Calculated properties

InNb₂O₈Y (P2) was studied in r²SCAN, where its hole conductivity effective mass (directional harmonic mean) equals 1.837 m0.
Within LDA, NTi₃Zn (Pm3̄m) is found to have a volume per atom of 13.0 Å³/atom.
Within r²SCAN, AsBiCaMgSr (Cmc2₁) is found to have a computed minimum direct band gap of 1.220 eV.
Within r2SCAN+D3(BJ)-ATM, wurtzite BeO (+6.75% shear strain between [1-100] and [11-20]) is found to have a lowest zone-center optical phonon frequency (negative if imaginary) of 331.1 cm⁻¹, an average ε_∞ of 2.953 and a n_∞ (orientational average) of 1.718. In experiments on unstrained BeO (P63mc), the electronic permittivity is 2.95 (square of refractive index). In experiments on unstrained BeO (bromellite (wurtzite type), P63mc), the refractive index is 1.719 (at 589 nm).
Within r²SCAN, Sr2ZnCuO4 (Amm2) is found to have a volume per atom of 13.6 Å³/atom.
ThCr2Si2-type Co₂LaP₂ was studied in GGA-PBEsol, where its lowest zone-center optical phonon frequency (negative if imaginary) equals 115.6 cm⁻¹.
MnSnZn (P4/nmm) was studied in r²SCAN (remark: not the ground state), where its formation energy from the elements equals -0.05 eV per atom.
BaOSnSr₂ (P4/mmm) was studied in r2SCAN-L, where its volume per atom equals 29.1 Å³/atom.
CdPb₃S₂Se₂ (R3m) (+3.6% shear strain between [11-20] and [1-100]) was studied in HSE (remark: without LO-TO splitting), where its top zone-centre optical mode equals 241 cm⁻¹.
Within r²SCAN, rhombohedral Al₄C₃ (+2.25% shear strain between [1-100] and [0001]) is found to have an energy difference ΔE with respect to the unstrained lattice of 2.114 meV atom⁻¹ and a τ of 2.637 GPa.
Hf₂In₂N (R3̄m) was studied in PET-MAD-S 1.6 (machine-learned potential), where its polycrystalline shear modulus in the Voigt-Reuss-Hill approximation equals 62.92 GPa, its VRH Young's modulus equals 157.0 GPa, its elastic stiffness constant C11 equals 195.8 GPa, its elastic stiffness constant C12 equals 45.84 GPa, its elastic stiffness constant C13 equals 55.86 GPa and its elastic stiffness constant C33 equals 228.5 GPa.
B₂CaHfO₆ (R3̄c) was studied in GGA-PBEsol (remark: without LO-TO splitting), where its top zone-centre optical mode equals 1238 cm⁻¹.
Br₂F₂KRb (Cmcm) (+3% biaxial strain in the (100) plane) was studied in GGA-PBEsol, where its energy difference ΔE with respect to the unstrained lattice equals 6.696 meV atom⁻¹ and its direction-averaged in-plane stress σ_ip (positive for tension) equals 1.319 GPa.
Au₂SrZr (P4/mmm) was studied in GGA-PBEsol, where its lowest zone-center optical phonon frequency (negative if imaginary) equals 64.87 cm⁻¹.
Within r²SCAN, Cs2KInBrCl3 (Pm) is found to have an average ε_∞ of 2.806 and a n_∞ (orientational average) of 1.675.
Ir₃NiRu₂Sc₆ (C2/m) (+3% uniaxial strain along [010]) was studied in vdW-DF2, where its D(E) averaged from about 0.4 eV below to about 0.4 eV above E_F equals 0.423 states/eV per atom, its energy difference ΔE with respect to the unstrained lattice equals 8.450 meV atom⁻¹ and its uniaxial stress (tension positive) equals 4.941 GPa.
Within GGA-PBEsol, Al₂NP (P3m1) is found to have a volume per atom of 14.9 Å³/atom.
Within HSE12, Cl₆OsTl (R3̄m) is found to have a largest single-site spin moment (m_max) of 2.204 μB.
ordered Cd₀.₅Zn₀.₅Se (R3m) (-2% biaxial strain in the (0001) plane) was studied in r²SCAN, where its ε_⊥ (normal to the (0001) plane) equals 1.483 %.
PdTeY₂ (R3̄m) was studied in r²SCAN, where its computed VBM–CBM gap equals 0.00 eV.
Within MACE-MPA-0 (machine-learned potential), Ag₄AlTi (Cmmm) is found to have a polycrystalline shear modulus in the Voigt-Reuss-Hill approximation of 26.10 GPa, a VRH Young's modulus of 71.85 GPa, a Voigt-Reuss-Hill Poisson ratio ν_VRH of 0.377, a longitudinal acoustic velocity (polycrystalline average) of 4.008 km/s, an isotropic aggregate V_S of 1.783 km/s and a Θ_D (elastic) of 232.6 K.
HgPbSe₂ (Pmc2₁) was studied in r²SCAN (remark: without LO-TO splitting), where its top zone-centre optical mode equals 183 cm⁻¹.
InMgSc₂ (P4/mmm) was studied in HSE, where its formation energy from the elements equals -0.35 eV per atom.
Within GGA-PBEsol, AgLiO₄Sr₂ (P4/mmm) is found to have a compression modulus of 95 GPa.
Within MACE-MPA-0 (machine-learned potential), Ti2NiAu (P4mm) (-2.4% biaxial strain in the (100) plane) is found to have an energy difference ΔE with respect to the unstrained lattice of 8.972 meV atom⁻¹ and a direction-averaged in-plane stress σ_ip (positive for tension) of -3.853 GPa.
Within TASK, I₄InNaRb₂ (P2/m) (-1.5% biaxial strain in the (100) plane) is found to have a computed VBM–CBM gap of 4.39 eV.
CdHfO₃ (R3̄) (+0.8% biaxial strain in the (10-10) plane) was studied in GGA-PBEsol, where its energy difference ΔE with respect to the unstrained lattice equals 1.034 meV atom⁻¹ and its direction-averaged in-plane stress σ_ip (positive for tension) equals 1.582 GPa.
BrCd₂ClF₄Rb₂ (I4mm) was studied in GGA-PBEsol, where its ε_s equals 5.6.
Ni7Ag (Fm-3m) was studied in PBEsol+SOC, where its magnetic moment equals 0.48 μB per atom.
Ru₃Si₄W (R3) was studied in r²SCAN, where its unit-cell edge length a equals 6.701 angstrom, its lattice parameter c equals 8.228 angstrom, its D_calc equals 9.331 g cm⁻³ and its avg. NN distance r_NN equals 2.391 angstrom.
Ti (P6/mmm) was studied in GGA-PBEsol (remark: without LO-TO splitting), where its top zone-centre optical mode equals 224 cm⁻¹.
LaNi₂Y (Pm) was studied in HSE, where its D(E) averaged from about 0.4 eV below to about 0.4 eV above E_F equals 0.549 states/eV per atom, its Γ-point frequency of the computational cell's topmost phonon branch equals 156.8 cm⁻¹ and its energy of mixing ΔE_mix (reference states: LaNi and YNi, both in space group Cmcm) equals 6.221 meV atom⁻¹.